Computed values

According to harmonic transition-state theory on r2SCAN+rVV10//rev-vdW-DF2, SiClCH3(ads) → CH3(ads) + SiCl(ads) on Mo5Si3(110) with Si termination (remark: the same calculation in rev-vdW-DF2 missed its lab check on barriers) has a log10(k<sub>1</sub>/s⁻¹), forward step, T = 200 °C of -4.4, a log10(k<sub>1</sub>/s⁻¹), forward step, T = 300 °C of -1.4, a log10(k<sub>1</sub>/s⁻¹), forward step, T = 400 °C of 0.7 and a log10 of the backward rate constant in site⁻¹ s⁻¹ at 300 °C and unit coverages of 1.4.
According to harmonic transition-state theory on RPBE//rev-vdW-DF2, the reaction TaCp2* + H* → Ta(Cp)* + CpH* on Si-terminated TaSi2(10-12) (remark: the saddle is only one stage's, and another may be higher; the barrier may be far too high, as the path may not begin at the reactant's lowest pose; DFT didn't follow the whole path) has a log10 of the forward rate constant in s⁻¹ at 200 °C, per site at unit coverages of -0.2, a log10 of the forward rate constant in s⁻¹ at 300 °C, per site at unit coverages of 2.1, a log10 of the forward rate constant in s⁻¹ at 400 °C, per site at unit coverages of 3.7 and a log10 of the backward rate constant in site⁻¹ s⁻¹ at 300 °C and unit coverages of -8.1.